{"formula": "hydroxylated hexagonal La₂O₃(0001) with a surface OH concentration of 10.0 × 10¹⁴ cm⁻²", "case": "surface O atom (bonded to H and 2 La, and to Zr of the adsorbate; 0.1 Å above the adsorbate-free surface's top heavy atom) beside the adsorbed product of the step O-H* + Zr(NMe2)4 → O-Zr(NMe2)3* + HNMe2, surface coverage 0.83 nm⁻²", "xc": "r²SCAN ΔSCF on r²SCAN+rVV10 geometries", "remark": "its lab check passed, but had no case like this; one of several forms of this termination; the surface is metastable, as it has a lower form; the substrate's O line converged slowly; the product may have lower forms; a little less sure, as it converged slowly", "O 1s chemical shift referenced to the substrate's own O 1s line [eV]": 2.67, "final-state component of the O 1s CLS (referenced to the substrate line) [eV]": 1.28}
{"formula": "quartz (silica)", "sg": "P3₂21", "case": "lithium interstitial defect adjacent to a magnesium substitutional on silicon, charge -1, atom: O with 1 Si at 1.57 Å, 1 Li at 1.86 Å and 1 Mg at 1.95 Å, 1.9 Å from the defect", "xc": "PBEsol ΔSCF on r²SCAN geometries", "remark": "such values missed their lab check", "O 1s core-level binding energy shift from the defect-free crystal [eV]": -2.61}
{"formula": "amorphous Ga-Zn-O with Ga:Zn = 2:1", "case": "O atom (of a hydroxyl; neighbours Ga at 2.00 Å (which has 3 O), Zn at 2.07 Å (5 O), Zn at 2.23 Å (4 O); H at 0.986 Å; 0.99 Å from the defect) at interstitial H (charge -1; as a hydroxyl; nearest metals Zn at 2.4 Å, Ga at 2.4 Å, Ga at 2.4 Å, Zn at 2.5 Å and Ga at 2.6 Å)", "xc": "r²SCAN ΔSCF", "remark": "a learned potential made the glass; metals trap two of the electrons; includes a lasting rearrangement of the glass; without the cell's charged background, about 0.2 eV higher per unit of positive charge", "EB(O 1s) − ⟨EB(O 1s, defect-free film)⟩ [eV]": 0.65}
{"formula": "amorphous In-Zn-O with In:Zn = 1:5", "case": "O atom (neighbours Zn at 1.88 Å (which has 4 O), Zn at 1.99 Å (5 O), Zn at 2.03 Å (5 O), Zn at 2.13 Å (5 O)), pristine structure from quench run 4", "xc": "HSE06 ΔSCF on r²SCAN geometries", "remark": "not checked against measurements; a learned potential made the glass", "EB(O 1s) − ⟨EB(O 1s, defect-free film)⟩ [eV]": -0.55}
{"formula": "amorphous Ga-Zn oxide (Ga:Zn = 1:2)", "case": "O atom (neighbours Ga at 1.91 Å (which has 3 O), Zn at 1.94 Å (4 O), Zn at 2.00 Å (4 O), Zn at 2.00 Å (3 O); 2.5 Å from the defect) at an O vacancy holding one H (charge +1; as H on metal; the missing O was bonded to 1 Ga and 3 Zn; nearest metals Ga at 1.7 Å, Zn at 2.2 Å, Zn at 2.3 Å, Zn at 2.6 Å and Zn at 3.4 Å)", "xc": "r²SCAN ΔSCF", "remark": "not checked against measurements; a learned potential made the glass; without the cell's charged background, about 0.2 eV higher per unit of positive charge", "EB(O 1s) − ⟨EB(O 1s, defect-free film)⟩ [eV]": 0.25}
{"formula": "α-Al2O3", "sg": "R-3c", "case": "Ga on Al's site next to interstitial Cu, charge +1, atom: O with 3 Al at 1.85 to 1.98 Å and 1 Ga at 1.87 Å, 1.9 Å from the defect", "xc": "HSE06 ΔSCF on r²SCAN geometries", "remark": "such values missed their lab check", "O 1s core-level binding energy shift from the defect-free crystal [eV]": 0.51}
{"formula": "HfO₂/SiO₂ on strained Si₀.₇₅Ge₀.₂₅(001) with the in-plane lattice constant of Si", "case": "O atom (bonded to 2 Si at 1.66 Å with an angle of 157°; 1.4 Å from the defect's centre; 0.3 Å into the Si0.75Ge0.25 from the Si0.75Ge0.25/SiO2 interface at the channel's upper face) at a Si vacancy (charge -2; 1.7 Å into the Si0.75Ge0.25 from the Si0.75Ge0.25/SiO2 interface at the channel's upper face) in a stack", "xc": "HSE06 ΔSCF", "remark": "atoms' shifts narrowly missed their lab check; one small model of the interface; the alloy is an ordered stand-in; atoms move off their sites; includes this model's interface dipole", "O 1s core-level shift (CLS) referenced to the mean binding energy within the a-SiO₂ on the channel's upper side in the absence of the defect [eV]": -1.88}
{"formula": "amorphous In-Zn oxide (In:Zn = 1:1)", "case": "O atom (neighbours Zn at 1.95 Å (which has 4 O), Zn at 1.97 Å (4 O), In at 2.09 Å (6 O), In at 2.47 Å (5 O); 2.95 Å from the defect) at an O vacancy holding one H (charge +1; as H on metal; the missing O was bonded to 1 In and 2 Zn; nearest metals Zn at 1.7 Å, Zn at 1.9 Å, In at 2.2 Å, Zn at 3.3 Å and Zn at 3.5 Å)", "xc": "LAK ΔSCF on r²SCAN geometries", "remark": "not checked against measurements; a learned potential made the glass; without the cell's charged background, about 0.2 eV higher per unit of positive charge", "EB(O 1s) − ⟨EB(O 1s, defect-free film)⟩ [eV]": 0.08}